Computed values

We ran LAK on TaNbN2 (tantalum niobium nitride) [Imm2] (ordered Imm2 structure with 75% unlike-atom pairs) (remark: doubtful: it includes the strain energy of another functional's geometry) and found that its energy relative to the Imm2 order with 58% unlike pairs is 2.244 meV/atom.